Calculated properties

| crystal | space group | system | method | frequency of the lowest Γ-point optical mode (negative values denote imaginary frequencies) [cm-1] |
|---|---|---|---|---|
| Ti2NbBi | P4/mmm | - | HSE12s | 120.9 |
| YCu4Ag | #216 | - | HSE06 | 102.5 |
| LaPtBi2 | P4/nmm | - | PBEsol | -48.05 |
| RhAgCu2 | Fm-3m | - | PBEsol | 161.0 |
| antiperovskite La3InO | #221 | +0.75% uniaxial strain along [110] | HSE06 | 85.06 |
| In4GeSb2Se | #121 | on the lattice of In4GeSb2Te | PBEsol | 42.19 |
| CuAlTe2 | #6 | at 0.5 GPa | MACE-MPA-0+D3(BJ) (machine-learned potential) | 24.50 |
| BaBe2PAs | I4mm | - | PET-OMAD-S (machine-learned potential) | 91.30 |